β-Si$_3$N$_4$(0001) slab covered with 6.0 F/nm² and 6.0 NH/nm², etch step (*N)2SiF2 + COF2(g) → (*N)SiF3 + *N(COF) (COF2 breaking the Si-N back bond; once the site has reacted with 1 HF; the site also has a dative bond to *NH2), simulation cell of 1.50 nm² by HSE06-D3(BJ)//r2SCAN+rVV10 (remark: not checked against measurements; other bonds change too) => ΔE$_r$ for the best of the sites examined (separated reactants to product) -0.19 eV